Computed values

Compound & Symmetry & Theory & Remark & Highest optical phonon frequency at Γ [1/cm] \\
\hline
Pd$_3$PtAg$_2$S$_6$ & #164 & GGA-PBEsol & without LO-TO splitting & 349 \\